When Ta on In's site in zinc-blende InP (F-43m) (net spin 0 μB at charge +2 and 1 μB at charge +1) is calculated with DFT-HSE06 (remark: such values missed their lab check), the relaxation energy in charge state +2, from the equilibrium geometry of charge state +1 is 0.15 eV, the dimensionless Huang–Rhys coupling constant S for the defect relaxing in charge state +2 from its charge +1 geometry is 6.5, the energy of the effective phonon mode at charge +2, 1D configuration coordinate for the +2/+1 transition is 21 meV, the relaxation energy in charge state +1, from the equilibrium geometry of charge state +2 is 0.15 eV, the dimensionless Huang–Rhys coupling constant S for the defect relaxing in charge state +1 from its charge +2 geometry is 6.4 and the energy of the effective phonon mode at charge +1, 1D configuration coordinate for the +2/+1 transition is 21 meV.

When a substitutional scandium impurity at the yttrium site in cubic Y2O3 (Ia-3) (Y site in a shell of 6 O, mean radius 2.28 Å, charge states 0 and -1 with net moments of 0 μB and 1 μB respectively) is calculated with DD-r2SCAN (remark: from an extrapolated curve; such values missed their lab check), the relaxation energy in charge state -1, from the equilibrium geometry of charge state 0 is 1.40 eV and the dimensionless Huang–Rhys coupling constant S for the defect relaxing in charge state -1 from its charge 0 geometry is 36.

When Be on Ga's site next to Ca on Ga's site in wurtzite GaN (P63mc) (net spin 0 μB at charge 0 and 1 μB at charge -1) is calculated with HISS (remark: from an extrapolated curve; such values missed their lab check), the relaxation energy in charge state 0, from the equilibrium geometry of charge state -1 is 2.19 eV and the relaxation energy in charge state -1, from the equilibrium geometry of charge state 0 is 4.05 eV.

We ran DD-r2SCAN on a tantalum interstitial defect in β-Si3N4 (total magnetic moment 2 μB for q = +3 and 3 μB for q = +2) (remark: such values missed their lab check) and found that its relaxation energy in charge state +3, from the equilibrium geometry of charge state +2 is 0.49 eV, its dimensionless Huang–Rhys coupling constant S for the defect relaxing in charge state +3 from its charge +2 geometry is 5.2, its energy of the effective phonon mode at charge +3, 1D configuration coordinate for the +3/+2 transition is 78 meV, its relaxation energy in charge state +2, from the equilibrium geometry of charge state +3 is 0.48 eV, its dimensionless Huang–Rhys coupling constant S for the defect relaxing in charge state +2 from its charge +3 geometry is 5.2 and its energy of the effective phonon mode at charge +2, 1D configuration coordinate for the +3/+2 transition is 77 meV.

When a lattice vacancy next to tin on a lattice site in cubic diamond (C) (total magnetic moment 1 μB for q = -1 and 0 μB for q = -2) is calculated with DFT-HSE06 (remark: such values missed their lab check), the relaxation energy in charge state -1, from the equilibrium geometry of charge state -2 is 0.04 eV, the dimensionless Huang–Rhys coupling constant S for the defect relaxing in charge state -1 from its charge -2 geometry is 0.40, the energy of the effective phonon mode at charge -1, 1D configuration coordinate for the -1/-2 transition is 98 meV, the relaxation energy in charge state -2, from the equilibrium geometry of charge state -1 is 0.04 eV, the dimensionless Huang–Rhys coupling constant S for the defect relaxing in charge state -2 from its charge -1 geometry is 0.40 and the energy of the effective phonon mode at charge -2, 1D configuration coordinate for the -1/-2 transition is 99 meV.

When a substitutional antimony impurity at the hafnium site in HfZrO4 (Pc) (total magnetic moment 1 μB for q = -2 and 0 μB for q = -3, metastable configuration at q = -2) is calculated with DFT-HSE06 (remark: one charge is never the lowest (negative U); the same atoms are lower as another defect; such values missed their lab check), the relaxation energy in charge state -2, from the equilibrium geometry of charge state -3 is 0.98 eV, the dimensionless Huang–Rhys coupling constant S for the defect relaxing in charge state -2 from its charge -3 geometry is 44, the energy of the effective phonon mode at charge -2, 1D configuration coordinate for the -2/-3 transition is 17 meV, the relaxation energy in charge state -3, from the equilibrium geometry of charge state -2 is 1.23 eV, the dimensionless Huang–Rhys coupling constant S for the defect relaxing in charge state -3 from its charge -2 geometry is 49 and the energy of the effective phonon mode at charge -3, 1D configuration coordinate for the -2/-3 transition is 21 meV.

We ran HISS on a substitutional technetium impurity at the cadmium site in CdTe (total magnetic moment 4 μB for q = +1 and 5 μB for q = 0) (remark: the spin is unsure; from an extrapolated curve; such values missed their lab check) and found that its relaxation energy in charge state +1, from the equilibrium geometry of charge state 0 is 0.20 eV and its dimensionless Huang–Rhys coupling constant S for the defect relaxing in charge state +1 from its charge 0 geometry is 26.

When a substitutional tin impurity at the silicon site next to a substitutional fluorine impurity at the oxygen site in α-quartz SiO2 (P3221) (total magnetic moment 1 μB for q = 0 and 0 μB for q = -1, metastable configuration at q = -1) is calculated with HISS (remark: it has rearranged away from the named sites; such values missed their lab check), the relaxation energy in charge state 0, from the equilibrium geometry of charge state -1 is 1.34 eV, the dimensionless Huang–Rhys coupling constant S for the defect relaxing in charge state 0 from its charge -1 geometry is 63, the energy of the effective phonon mode at charge 0, 1D configuration coordinate for the 0/-1 transition is 17 meV, the relaxation energy in charge state -1, from the equilibrium geometry of charge state 0 is 1.49 eV, the dimensionless Huang–Rhys coupling constant S for the defect relaxing in charge state -1 from its charge 0 geometry is 59 and the energy of the effective phonon mode at charge -1, 1D configuration coordinate for the 0/-1 transition is 21 meV.

We ran HISS on a substitutional molybdenum impurity at the aluminum site in AlN (total magnetic moment 3 μB for q = 0 and 4 μB for q = -1, metastable configuration at q = 0) (remark: such values missed their lab check) and found that its relaxation energy in charge state 0, from the equilibrium geometry of charge state -1 is 0.79 eV, its dimensionless Huang–Rhys coupling constant S for the defect relaxing in charge state 0 from its charge -1 geometry is 14, its energy of the effective phonon mode at charge 0, 1D configuration coordinate for the 0/-1 transition is 47 meV, its relaxation energy in charge state -1, from the equilibrium geometry of charge state 0 is 0.77 eV, its dimensionless Huang–Rhys coupling constant S for the defect relaxing in charge state -1 from its charge 0 geometry is 15 and its energy of the effective phonon mode at charge -1, 1D configuration coordinate for the 0/-1 transition is 45 meV.

When an aluminum interstitial in sapphire (Al2O3) (total magnetic moment 0 μB for q = +1 and 1 μB for q = 0, metastable configuration at q = +1) is calculated with HISS (remark: a lower electronic state was found; from an extrapolated curve; such values missed their lab check), the relaxation energy in charge state 0, from the equilibrium geometry of charge state +1 is 2.66 eV and the dimensionless Huang–Rhys coupling constant S for the defect relaxing in charge state 0 from its charge +1 geometry is 46.

When a missing oxygen atom in wurtzite BeO (P63mc) (total magnetic moment 0 μB for q = 0 and 1 μB for q = -1) is calculated with DFT-HSE06 (remark: one charge is never the lowest (negative U); such values missed their lab check), the relaxation energy in charge state 0, from the equilibrium geometry of charge state -1 is 1.62 eV, the dimensionless Huang–Rhys coupling constant S for the defect relaxing in charge state 0 from its charge -1 geometry is 19, the energy of the effective phonon mode at charge 0, 1D configuration coordinate for the 0/-1 transition is 77 meV, the relaxation energy in charge state -1, from the equilibrium geometry of charge state 0 is 1.38 eV, the dimensionless Huang–Rhys coupling constant S for the defect relaxing in charge state -1 from its charge 0 geometry is 16 and the energy of the effective phonon mode at charge -1, 1D configuration coordinate for the 0/-1 transition is 75 meV.

We ran DFT-r2SCAN on a missing oxygen atom in rutile GeO2 (P42/mnm) (total magnetic moment 1 μB for q = +1 and 0 μB for q = 0) (remark: one charge is never the lowest (negative U); such values missed their lab check) and found that its relaxation energy in charge state +1, from the equilibrium geometry of charge state 0 is 1.28 eV, its dimensionless Huang–Rhys coupling constant S for the defect relaxing in charge state +1 from its charge 0 geometry is 32, its energy of the effective phonon mode at charge +1, 1D configuration coordinate for the +1/0 transition is 33 meV, its relaxation energy in charge state 0, from the equilibrium geometry of charge state +1 is 1.04 eV, its dimensionless Huang–Rhys coupling constant S for the defect relaxing in charge state 0 from its charge +1 geometry is 24 and its energy of the effective phonon mode at charge 0, 1D configuration coordinate for the +1/0 transition is 35 meV.

We ran DFT-HSE06 on a missing germanium atom next to a substitutional gallium impurity at the silicon site in zinc-blende SiGe (F-43m) (chemically ordered alloy, total spin moment of 0 μ_B in the +1 charge state and 1 μ_B in the 0 charge state) (remark: the same atoms are lower as another defect; such values missed their lab check) and found that its relaxation energy in charge state +1, from the equilibrium geometry of charge state 0 is 0.12 eV, its dimensionless Huang–Rhys coupling constant S for the defect relaxing in charge state +1 from its charge 0 geometry is 12, its energy of the effective phonon mode at charge +1, 1D configuration coordinate for the +1/0 transition is 10 meV, its relaxation energy in charge state 0, from the equilibrium geometry of charge state +1 is 0.13 eV, its dimensionless Huang–Rhys coupling constant S for the defect relaxing in charge state 0 from its charge +1 geometry is 15 and its energy of the effective phonon mode at charge 0, 1D configuration coordinate for the +1/0 transition is 9 meV.

We ran DFT-r2SCAN on a missing oxygen atom next to a substitutional copper impurity at the zinc site in ZnO (total magnetic moment 0 μB for q = +1 and 1 μB for q = 0) (remark: one charge is never the lowest (negative U); from an extrapolated curve; such values missed their lab check) and found that its relaxation energy in charge state 0, from the equilibrium geometry of charge state +1 is 1.25 eV.

We ran DFT-HSE06 on a substitutional titanium impurity at the zirconium site in monoclinic ZrO2 (total magnetic moment 1 μB for q = -1 and 2 μB for q = -2) (remark: such values missed their lab check) and found that its relaxation energy in charge state -1, from the equilibrium geometry of charge state -2 is 0.87 eV, its dimensionless Huang–Rhys coupling constant S for the defect relaxing in charge state -1 from its charge -2 geometry is 14, its energy of the effective phonon mode at charge -1, 1D configuration coordinate for the -1/-2 transition is 55 meV and its energy of the effective phonon mode at charge -2, 1D configuration coordinate for the -1/-2 transition is 49 meV.

When a substitutional magnesium impurity at the copper site in cuprite Cu2O (total magnetic moment 0 μB for q = +1 and 1 μB for q = 0) is calculated with DFT-r2SCAN (remark: it has rearranged away from the named sites; depends on the cell's size; such values missed their lab check), the relaxation energy in charge state +1, from the equilibrium geometry of charge state 0 is 0.06 eV, the dimensionless Huang–Rhys coupling constant S for the defect relaxing in charge state +1 from its charge 0 geometry is 2.6, the energy of the effective phonon mode at charge +1, 1D configuration coordinate for the +1/0 transition is 12 meV, the relaxation energy in charge state 0, from the equilibrium geometry of charge state +1 is 0.05 eV, the dimensionless Huang–Rhys coupling constant S for the defect relaxing in charge state 0 from its charge +1 geometry is 2.3 and the energy of the effective phonon mode at charge 0, 1D configuration coordinate for the +1/0 transition is 11 meV.

When P on S's site in zinc-blende ZnS (F-43m) (net spin 0 μB at charge +1 and 1 μB at charge 0) is calculated with DFT-HSE06 (remark: from an extrapolated curve; such values missed their lab check), the relaxation energy in charge state +1, from the equilibrium geometry of charge state 0 is 0.83 eV.

We ran DFT-HSE06 on a substitutional platinum impurity at the silicon site in 3C-SiC (F-43m) (total magnetic moment 1 μB for q = +1 and 2 μB for q = 0) (remark: the spin is unsure; such values missed their lab check) and found that its relaxation energy in charge state +1, from the equilibrium geometry of charge state 0 is 0.29 eV, its dimensionless Huang–Rhys coupling constant S for the defect relaxing in charge state +1 from its charge 0 geometry is 4.4, its energy of the effective phonon mode at charge +1, 1D configuration coordinate for the +1/0 transition is 55 meV, its relaxation energy in charge state 0, from the equilibrium geometry of charge state +1 is 0.31 eV, its dimensionless Huang–Rhys coupling constant S for the defect relaxing in charge state 0 from its charge +1 geometry is 4.5 and its energy of the effective phonon mode at charge 0, 1D configuration coordinate for the +1/0 transition is 58 meV.

When a substitutional silicon impurity at the hafnium site next to a substitutional niobium impurity at the hafnium site in monoclinic HfO2 (total magnetic moment 1 μB for q = +2 and 0 μB for q = +1) is calculated with DFT-HSE06 (remark: the same atoms are lower as another defect; from an extrapolated curve; such values missed their lab check), the relaxation energy in charge state +2, from the equilibrium geometry of charge state +1 is 1.14 eV and the dimensionless Huang–Rhys coupling constant S for the defect relaxing in charge state +2 from its charge +1 geometry is 34.

When a substitutional nitrogen impurity at the oxygen site in tetragonal rutile SnO2 (total magnetic moment 2 μB for q = +3 and 1 μB for q = +2) is calculated with DFT-HSE06 (remark: it has rearranged away from the named sites; one charge is never the lowest (negative U); such values missed their lab check), the relaxation energy in charge state +3, from the equilibrium geometry of charge state +2 is 1.41 eV, the dimensionless Huang–Rhys coupling constant S for the defect relaxing in charge state +3 from its charge +2 geometry is 41, the energy of the effective phonon mode at charge +3, 1D configuration coordinate for the +3/+2 transition is 30 meV, the relaxation energy in charge state +2, from the equilibrium geometry of charge state +3 is 1.60 eV, the dimensionless Huang–Rhys coupling constant S for the defect relaxing in charge state +2 from its charge +3 geometry is 44 and the energy of the effective phonon mode at charge +2, 1D configuration coordinate for the +3/+2 transition is 33 meV.

When a substitutional rhodium impurity at the aluminum site in Ga7AlAs8 (F-43m) (ordered alloy) is calculated with DD-RSH-CAM (remark: a lower state may be missing; a charge may not be stable; unreliable, as a larger cell changes the relaxation energy greatly), the structural relaxation energy after a defect of charge +1 captures an electron is 0.19 eV and the average phonon energy ⟨ħω⟩ for electron trapping at a defect of charge +1 is 19 meV.

We ran HISS on a missing oxygen atom next to a missing indium atom in bixbyite In2O3 (Ia-3) (In site in a shell of 6 O, mean radius 2.19 Å, charge states 0 and -1 with net moments of 1 μB and 0 μB respectively) (remark: one charge is never the lowest (negative U); such values missed their lab check) and found that its relaxation energy in charge state 0, from the equilibrium geometry of charge state -1 is 1.27 eV, its dimensionless Huang–Rhys coupling constant S for the defect relaxing in charge state 0 from its charge -1 geometry is 42, its energy of the effective phonon mode at charge 0, 1D configuration coordinate for the 0/-1 transition is 27 meV, its relaxation energy in charge state -1, from the equilibrium geometry of charge state 0 is 1.34 eV, its dimensionless Huang–Rhys coupling constant S for the defect relaxing in charge state -1 from its charge 0 geometry is 40 and its energy of the effective phonon mode at charge -1, 1D configuration coordinate for the 0/-1 transition is 30 meV.

We ran DFT-r2SCAN on indium on a lattice site next to gallium on a lattice site in Si (total magnetic moment 1 μB for q = -1 and 0 μB for q = -2) (remark: the pair isn't bound at some charges; one charge would lose its carrier to a band; such values missed their lab check) and found that its relaxation energy in charge state -1, from the equilibrium geometry of charge state -2 is 0.14 eV, its dimensionless Huang–Rhys coupling constant S for the defect relaxing in charge state -1 from its charge -2 geometry is 6.4, its energy of the effective phonon mode at charge -1, 1D configuration coordinate for the -1/-2 transition is 22 meV, its relaxation energy in charge state -2, from the equilibrium geometry of charge state -1 is 0.15 eV, its dimensionless Huang–Rhys coupling constant S for the defect relaxing in charge state -2 from its charge -1 geometry is 6.0 and its energy of the effective phonon mode at charge -2, 1D configuration coordinate for the -1/-2 transition is 25 meV.

When Si on Ga's site next to a vacancy of In in InGaZnO4 (P2/m) (with its cations ordered, on the In site with 6 O neighbours at a mean 2.19 Å, net spin 1 μB at charge +1 and 2 μB at charge 0, in a metastable form at charge +1 and 0) is calculated with DFT-HSE06 (remark: the same atoms are lower as another defect; may be a broken-symmetry spin state; one charge is never the lowest (negative U); depends on the cell's size; from an extrapolated curve; such values missed their lab check), the relaxation energy in charge state +1, from the equilibrium geometry of charge state 0 is 0.55 eV and the dimensionless Huang–Rhys coupling constant S for the defect relaxing in charge state +1 from its charge 0 geometry is 16.